First-principles data

[r2SCAN + SOC] cubic BaTiO3 (Pm-3m): spin-splitting coefficient α_CB = 0.00 eV Å
[r2SCAN + SOC] Ca6HfO8 (No. 225): spin-splitting coefficient α_CB = 0.00 eV Å